First-principles data

| Crystal | Space group | Case | Functional | Remark | Result |
|---|---|---|---|---|---|
| zinc(II) selenide (ZnSe) | - | substitutional P on the Zn site, defect charge +1, concentration 1e20 cm⁻³, carrier-phonon scattering not included | HSE06 (partly with r2SCAN force constants) + T-matrix and Boltzmann transport | the same calculation in r2SCAN missed its lab check on dopants that give free carriers; from a small supercell, whose images affect the defect strongly; rough, as an atom is too loosely held to be harmonic | LTC at 300 K with the defect modelled solely by its mass difference ΔM 16.5 W/mK |
| 4H-SiC | P63mc | Mn on C's site, 4H polytype, quasi-cubic (k) C site, charge +1, 2 unpaired electrons, Mn relaxed off the site, like an interstitial beside a vacancy, no free-carrier scattering, 1e20 defects/cm³ | r2SCAN + T-matrix and Boltzmann transport | this method missed its lab check on dopants that give free carriers; the defect's scattering is probably a little low; leaves out scattering by the defect's spin or reorientation | κ$_{lat}$ perpendicular to c at 300 K 168 W/mK; lattice thermal conductivity along the c axis at 300 K 153 W/mK |
| monoclinic HfO2 | P21/c | Cu on Hf's site, charge -2, 1 unpaired electron, Cu relaxed off the site, no free-carrier scattering, 1e20 defects/cm³, axes a < b < c | r2SCAN + T-matrix and Boltzmann transport | this method missed its lab check on dopants that give free carriers; the defect's scattering is probably a little low; leaves out scattering by the defect's spin or reorientation; the host's anharmonic force constants fit less well than usual | κ$_L$ along a at 300 K 10.4 W/mK; lattice thermal conductivity along the b axis at 300 K 11.6 W/mK; lattice thermal conductivity perpendicular to the ab plane at 300 K 8.87 W/mK |
| α-gallia | - | substitutional S on the O site, isotropic average, with 1e20 neutral defects per cm³ | HSE06 (partly with r2SCAN force constants) + T-matrix and Boltzmann transport | the same calculation in r2SCAN missed its lab check | lattice contribution to thermal conductivity at 300 K including boundary scattering with L$_b$ = 20 nm 5.21 W/mK; lattice contribution to thermal conductivity at 300 K including boundary scattering with L$_b$ = 100 nm 7.71 W/mK; lattice contribution to thermal conductivity at 300 K including boundary scattering with L$_b$ = 1000 nm 11.1 W/mK |